Calculated properties

## C in Si(001) under +4% strain exposed to I at Δμ_I = −0.48 eV
VASP (PBE) results
surface energy: 0.727 J/m²
clearing potential: -1.04 eV
mean surface stress: -0.521 N/m
distance to a phase boundary: 0.40 eV
segregation energy: -0.269 eV